cubic MnN (Fm-3m)
functional: MACE-MPA-0 (machine-learned potential)
remark: not the ground state
longitudinal sound speed in the polycrystalline material: 5.474 km/s
transverse sound velocity vt of the polycrystalline aggregate: 3.288 km/s
Debye temperature from elastic constants: 518.8 K